Computed values

Task: estimate the PBEsol ΔSCF on r²SCAN+rVV10 geometries result for a surface Co atom (bonded to 9 Co, and to Ti of the adsorbate; level with the adsorbate-free surface's top heavy atom; one of 2 alike) beside the adsorbed product of the step Ti(NMe2)4 → Ti(NMe2)3* + NMe2* on pristine cobalt (0001) substrate (adsorbed at an areal density of 1.19/nm²) (remark: its lab check passed, but had no case like this; its calibration, in a metal, may not carry over; the product may have lower forms; about the mean of a spin-split line).
Answer: core-level Co 2p3/2 binding energy (from the Fermi level, calibrated to one measured line) 778.26 eV

Task: estimate the RPBE ΔSCF on r²SCAN+rVV10 geometries result for a surface Co atom (bonded to 7 Si, and to I of the adsorbate; 0.5 Å below the adsorbate-free surface's top heavy atom; one of 2 alike) beside intact adsorbed TiI4 on clean Si-Co-Si trilayer-terminated CoSi2(111) (adsorbed at an areal density of 0.91/nm²) (remark: its lab check passed, but had no case like this; partly dissociated, with a bond stretched by over 18%; its calibration, in a metal, may not carry over; at best metastable, as a reacted form is lower).
Answer: core-level Co 2p3/2 binding energy (from the Fermi level, calibrated to one measured line) 778.38 eV